DD-RSH-CAM predicts that interstitial Pt in ZnInGaO4 (space group R3m) has a nearest-neighbour Pt–O distance, charge state 0 of 1.97 angstrom.